r2SCAN + defect scattering theory run on Al8Mo3 in C2/m, #12, vacancy–O defect pair (Vac_Al–O_i), vacancy on the 4i Al site whose nearest neighbor is Al at 2.68 Å, cell with β = 101° (remark: not checked against measurements; only the initial slope, as a whole at.% may add far less; may not be converged with the cell's size) finished: direction-averaged residual resistivity per atomic percent in the dilute limit = 2270 μΩ cm per at.%, specific residual resistivity along the a axis (dilute limit) = 1410 μΩ cm per at.%, b-axis residual resistivity per atomic percent in the dilute limit = 3740 μΩ cm per at.%, dilute-limit defect resistivity per at.% for current along c = 1830 μΩ cm per at.%